PBE+U gives CsCrS2O8 [P321] an atomic volume of 17 A^3/atom.
GGA-PBEsol gives a sheet of Hf4SeS3Te4 an a of 7.494 Å, an average nearest-neighbour interatomic distance of 2.644 Å, a vertical distance between the top and bottom atoms of 3.400 Å, a shortest Hf–X distance (X in the first shell) of 2.511 Å and a longest Hf bond length in the first coordination shell of 2.877 Å.
GGA-PBE predicts that TiFe3Co2 [Cmmm] (remark: doubtful) has an atomic volume of 12 A^3/atom.
SCAN gives GeSi2 [I-4m2] (+1% biaxial strain in the (001) plane) a theoretical minimum direct band gap of 0.677 eV.
HSEsol predicts that an isolated sheet of ZrSSe (on the lattice of SnSSe) has a theoretical minimum direct band gap of 1.394 eV.
GGA-PBEsol gives ScGaN2 [R-3m] a theoretical VBM–CBM gap of 1.3 eV.
GGA-PBEsol gives GeSc2Se2Te2 [I-4m2] an atomic volume of 26 A^3/atom.
GGA-PBEsol predicts that CuGe4Se2Te3 [Cm] has a mean bond length between the Cu site and its 6 nearest neighbours of 2.779 Å.